DFT results

Ba$_{2}$TiNbO$_{6}$ in P4/mmm, $\mathrm{O_{i}}^{0}$ defect, 30-atom cell / SCAN / N(E) within ~0.4 eV of E$_{F}$: 0.132 states/eV per atom
LuSc$_{3}$C$_{3}$ in Cc / PET-OMat-S (machine-learned potential) / transverse wave speed c$_{T}$ in a polycrystalline solid: 2.841 km s⁻¹ / Debye characteristic temperature from elastic data: 388.9 K
Al$_{2}$In$_{2}$NPAs$_{2}$ in Pmm2 / r2SCAN / N(E) within ~0.4 eV of E$_{F}$: 0.047 states/eV per atom / enthalpy of mixing ΔH$_{mix}$ from the Pmm2 end members In$_{4}$NPAs$_{2}$ and Al$_{4}$NPAs$_{2}$: 44.15 meV atom⁻¹
CdZn$_{2}$Te$_{3}$ in C222$_{1}$, $\mathrm{Va_{Te}}^{0}$ defect (next to 2 Cd and 2 Zn), 24-atom cell / r2SCAN / mean outward displacement of first-shell atoms from the defect site: -0.113 angstrom / maximum host-atom displacement: 0.882 angstrom
Ga2Al2BAs5 in R3m, Ge substituting for Al (site 2 of 2), 1 in 8 / r2SCAN / energy of substitution: 1.94 eV
InGa$_{5}$As$_{4}$Sb$_{2}$ in Pmm2, $\mathrm{Zn_{Ga}}$ defect (site 3 of 5), 1 in 10 / SevenNet-0 (machine-learned potential) / energy of substitution: 0.08 eV
V$_{3}$W$_{5}$ in Im$\bar{3}$m, $\mathrm{Nb_{W}}$ defect (next to 6 V and 2 W), 1 in 20 / PBEsol / energy of substitution: 0.25 eV
LaRhP in I4$_{1}$md, $\mathrm{Y_{La}}$ defect, 1 in 10 / BEEF-vdW (remark: doubtful: it includes the strain energy of another functional's geometry) / energy of substitution: 0.19 eV
Mn$_{2}$FeGa, (110) surface slab, about 8 Å thick, with Sn for the outermost Ga / PBEsol (remark: doubtful: the cells may be in different spin or electronic states, so their differences needn't come from the stated change) / workfunction: 4.59 eV
LiLa$_{2}$SbO$_{6}$ (010) surface in P2$_{1}$/c, 11.5 Å film / HSEsol+SOC / calculated electronic band gap: 4.01 eV
WPd$_{8}$ (110) surface in I4/mmm, 11.6 Å film / r2SCAN / N(E) within ~0.2 eV of E$_{F}$: 0.751 states/eV per atom
Sc$_{3}$TiN$_{4}$ in Cmmm, $\mathrm{N_{i}}^{0}$ defect, 32-atom cell / r2SCAN / N(E) within ~0.4 eV of E$_{F}$: 0.185 states/eV per atom